Calculated properties

With collision-limit rate theory on PW6B95-D3(BJ)//ωB97X-D3(BJ), we obtain for gas-phase ligand exchange between NiCl2 and BH3 to form NiHCl and BH2Cl (remark: not checked against measurements; no saddle was found, and the real rate may be far lower; the pair may be trapped as a complex) a log10 of the upper-bound bimolecular rate constant in cm³/(molecule·s) at 100 °C (high-pressure limit) of -14.3, a log10 of the upper-bound bimolecular rate constant in cm³/(molecule·s) at 200 °C (high-pressure limit) of -12.9, a log10 of the upper-bound bimolecular rate constant in cm³/(molecule·s) at 300 °C (high-pressure limit) of -11.9 and a log10 of the upper-bound bimolecular rate constant in cm³/(molecule·s) at 400 °C (high-pressure limit) of -11.2. Calculations on MoCl5 adsorbed on a full inhibitor layer of phenol (bound by phenol → C6H5O* + ½ H2; 2.6 per nm²) on bare Mo(110) surface (A = 1.54 nm² per cell) with transition-state theory on r2SCAN+rVV10 (remark: not checked against measurements; each molecule is taken to wait as the bound ion; the adsorbed precursor is ionized, so this holds only at about one per cell; with estimated vibrations) yield a molecular desorption activation energy from the local Arrhenius slope at 400 °C of 1.52 eV, a lg(A/s⁻¹) for desorption of the undissociated molecule, T = 400 °C of 16.8, a log10 k_des (k_des in s⁻¹) for desorption of the intact molecule at 250 °C of 2.2, a log10 k_des (k_des in s⁻¹) for desorption of the intact molecule at 400 °C of 5.5 and a log10 k_des (k_des in s⁻¹) for desorption of the intact molecule at 550 °C of 7.5. With LAK on r2SCAN geometries, we obtain for an In atom (bonded to 5 O; 3.47 Å from the defect) at interstitial H (charge +1; as a hydroxyl; nearest metals Ga at 2.4 Å, In at 2.6 Å, In at 2.6 Å, In at 2.9 Å and Ga at 3.2 Å) in amorphous In-Ga-Zn-O (In:Ga:Zn = 4:1:1) (remark: such values missed their lab check, which had only other elements; a learned potential made the glass) a ¹¹⁵In quadrupolar coupling constant C_Q of 52 MHz. Calculations on the reaction Sn(CH3)3* + F* + CH4(g) → Sn(CH3)4* + HF(g) at a top Sn atom (originally bonded to 6 F) on SnF4(001) surface (surface area of 1.65 nm² per cell) with rev-vdW-DF2//r2SCAN+rVV10 (remark: not checked against measurements; a state is an ion pair, not a neutral adsorbed molecule; a state may be metastable) yield a reaction energy for uptake of the ligand of 1.21 eV. Calculations on single Pd atom on Se-deficient freestanding monolayer 1T-PtSe2, with a closest pair of Se atoms removed from the top and bottom surfaces (at the first-order saddle point of the penetration path) with r2SCAN+rVV10 yield an out-of-plane distance from the centre plane of the sheet of 0.37 angstrom, a Bader charge on the Pd atom of 0.06 e, a Hirshfeld atomic spin moment, Pd of 0.00 μB, a N↑ − N↓ of 0 μB, a shortest Pd-Pt distance of 2.39 angstrom and an energy penalty for distorting the sheet of 1.03 eV. Calculations on the elementary step HCl_ad → Cl_ad + H_ad on the Ir(111) surface in the presence of 5.8 coadsorbed CO per nm² (in-plane cell area 1.03 nm²) with r2SCAN+rVV10//rev-vdW-DF2 (remark: not checked against measurements) yield a ΔE_rxn (species adsorbed separately) of -1.12 eV. Calculations on BMe3 adsorbed on amorphous HfO2 with 6.7 OH per nm² (coverage 0.84 × 10¹⁴ cm⁻², molecular state) with rev-vdW-DF2//r2SCAN+rVV10 (remark: not checked against measurements; one small patch, and a learned potential made the glass) yield an E_ad (negative values indicate attraction to the surface) of -0.67 eV. With DFT-r2SCAN, we obtain for the I3 (T2) stacking fault on (0001) in CdS (space group P63mc) an excess volume per unit fault area, ΔV/A of 0.011 angstrom and an electron potential-energy step across the fault, towards the cation face of -0.079 eV. With BEEF-vdW on rescaled rev-vdW-DF2 geometries, we obtain for one aluminum atom incorporated on the titanium sublattice of Ti5Si3 at 5.1 Å below the Si/Ti-terminated (0001) face (remark: the same calculation in rev-vdW-DF2 missed its lab check on pure metals; run without spin, though it may be magnetic) an E_sub (Al replacing Ti, solid Al and Ti as references) of 1.25 eV. With LAK on r2SCAN geometries, we obtain for an In atom (with a share of the trapped electrons; neighbours O at 2.17, 2.24, 2.24 and 2.30 Å; nearest metal Zn at 2.71 Å; 3.9 Å from the defect) at interstitial H (charge -1; as a hydroxyl; nearest metals In at 2.6 Å, Zn at 2.7 Å, In at 2.7 Å, In at 2.7 Å and In at 2.8 Å) in amorphous In-Ga-Zn-O (In:Ga:Zn = 2:1:2) (remark: such values missed their lab check, which had only other elements; a learned potential made the glass; it may ionize in a larger cell; metals trap two of the electrons, and in HSE06 such forms are almost never as stable as charge +1; includes a lasting rearrangement of the glass) a ¹¹⁵In quadrupolar coupling constant C_Q of -277 MHz and an asymmetry η_Q of the quadrupole coupling tensor of 0.45. Calculations on the gas-phase ligand exchange MoI4 + AlH3 → MoHI3 + AlH2I with PBE0-D3(BJ)//ωB97X-D3(BJ) (remark: not checked against measurements) yield an enthalpy change of the reaction at 298 K of -20.4 kJ/mol. With LAK on r2SCAN geometries, we obtain for an O atom (bonded to 2 In and 1 Zn; to 2 In and 2 Zn without the defect; 2.88 Å from the defect) at an O vacancy holding two H (charge 0; as two H on metals; the missing O was bonded to 2 In and 1 Ga; nearest metals In at 1.8 Å, Ga at 2.1 Å, In at 2.4 Å, Ga at 3.1 Å and Zn at 3.4 Å) in amorphous In-Ga-Zn-O (In:Ga:Zn = 3:1:2) (remark: such values missed their lab check; a learned potential made the glass; includes a lasting rearrangement of the glass; the sign means little, as η is near 1) a NQCC C_Q for ¹⁷O of 4.62 MHz. With r2SCAN with semicore states, we obtain for an O atom (bonded to 2 In and 3 Zn at 2.09 to 2.37 Å) in indium zinc oxide (amorphous, 2 In per 1 Zn) (quenched sample no. 1, free of defects) (remark: such values missed their lab check; a learned potential made the glass) a NQCC C_Q for ¹⁷O of -1.25 MHz. With B2GP-PLYP-D3(BJ)//ωB97X-D3(BJ), we obtain for the O⁺ + Ag + 2e⁻ channel in the electron ionization of gas-phase AgO (remark: not checked against measurements) a thermochemical threshold E_th(0 K) of 15.49 eV. Calculations on an In atom (bonded to 5 O; 2.70 Å from the defect) at interstitial H (charge +1; as a hydroxyl; nearest metals Zn at 2.5 Å, In at 2.6 Å, In at 2.7 Å, In at 2.9 Å and In at 3.2 Å) in amorphous In-Ga-Zn oxide (In:Ga:Zn = 2:1:1) with HSE06 on r2SCAN geometries (remark: such values missed their lab check, which had only other elements; a learned potential made the glass) yield a ¹¹⁵In quadrupolar coupling constant C_Q of 255 MHz. With ωB97X-D3(BJ), we obtain for the gas-phase oxidative addition Ru(chd)(CO)2 + H2 → RuH2(chd)(CO)2 (chd: 1,3-cyclohexadiene) a Hirshfeld partial charge on the Ru atom of the first reactant of 0.30 e, a H–H distance of the second reactant's reacting bond of 0.76 angstrom and a Mayer bond order for the H-H bond of the second reactant that undergoes reaction of 1.00. With CCSD(T)//ωB97X-D3(BJ), we obtain for the gas-phase dissociative ionization e⁻ + MnMe(CO)2 → MnMe(CO) + CO⁺ + 2 e⁻ (remark: not checked against measurements; spin-contaminated; a structure keeps a stray imaginary mode) a thermochemical threshold E_th(0 K) of 14.57 eV. With optB88-vdW//r2SCAN+rVV10, we obtain for the reaction Ru(PhEt)(Et-chd) → Ru(PhEt)* + Et-chd (Ru(PhEt)(Et-chd) = (1-ethyl-1,4-cyclohexadiene)(ethylbenzene)ruthenium) at a full inhibitor layer of acetic acid (bound by AcOH + NH2* → C2H3O2* + NH3; 4.3 per nm²), less one molecule per cell, on amorphous Si3N4 with 4.3 NH2 and 4.3 NH per 100 Å² of surface (A = 1.16 nm² per cell) (remark: not checked against measurements; crowded by its periodic images; from a constrained structure, not a true saddle; its edge-sharing tetrahedra may be unusually reactive; one patch of a glass that a learned potential made; the slab has a lower form) an activation barrier from the adsorbed state of 2.00 eV. With r2SCAN ΔSCF on r2SCAN+rVV10 geometries, we obtain for a C atom (in C4H13N2Si; bonded to 3 H and N; one of 4 alike) of reacted SiH(NMe2)3 (split into C4H13N2Si (on O) and C2H6N (on Si)) on dried non-crystalline SiO2 with strained, surface-exposed Si and free OH at an areal density of 1.4 nm⁻² (adsorbate coverage of 0.69 per nm²) (remark: its lab check passed, but had no case like this; one small patch, and a learned potential made the glass; the surface is metastable, as it has a lower form; other products may be lower) a C 1s binding energy (referenced to the vacuum level of the adsorbate-free surface, calibrated to one measured line) of 291.32 eV. Calculations on the reaction Cl* + SiHCl3 → H* + SiCl4 on Cl/Si0.5Ge0.5(100)-(2×1) (two Cl per dimer, one on each atom) (A = 1.22 nm² per cell) with optB88-vdW//r2SCAN+rVV10 (remark: r2SCAN+rVV10 missed its lab check on barriers; one random arrangement of the alloy) yield an activation barrier from the adsorbed state of 1.68 eV and an apparent activation energy relative to the separated reactants of 1.30 eV. With B2GP-PLYP-D3(BJ)//ωB97X-D3(BJ), we obtain for the gas-phase dissociative ionization e⁻ + tBuCl → CH3CClCH3 + CH3⁺ + 2 e⁻ (parent molecule: tert-butyl chloride) (remark: this method's mean absolute error is over its lab check's limit) a thermochemical threshold E_th(0 K) of 13.35 eV. Calculations on *RuOF4 + *Zn → *RuOF3 + *ZnF on Ru(0001) with RPBE//rev-vdW-DF2 (remark: this method puts whole depositions too far uphill) yield a ΔE_rxn (species adsorbed separately) of -1.02 eV. Calculations on N2 on H-terminated Si(110), all top-layer Si dangling bonds capped by H (coverage 0.80 × 10¹⁴ cm⁻², molecular state) with HSE06-D3//r2SCAN+rVV10 (remark: not checked against measurements) yield an E_ad (negative values indicate attraction to the surface) of -0.10 eV. Calculations on the aqueous reaction NH2OH + Ti(OH)3(NHTi(OH)3) → Ti(OH)3(ONH2) + Ti(OH)3(NH2) (undissociated molecules at 1 mol/L in pure water, no explicit solvent) with DLPNO-CCSD(T)/CBS//B3LYP-D4 plus ωB97M-V/SMD solvation (remark: checked against only a few measurements) yield a reaction free energy at 25 °C of -98.9 kJ/mol.